First-principles data

r2SCAN+U run on Cs₂TlNiO₄ [I-4] finished: ΔHf = -1.1 eV atom⁻¹